Within revPBE0, Cd3 S2 Se2 Te2 Zn3 (Pm, monoclinic) is found to have a calculated energy gap of 1.99 eV. A sheet of F2 Hf1 O6 P2 (P-3m1, trigonal) (2 ML) was studied in HSE06+D3, where its calculated energy gap equals 6.78 eV.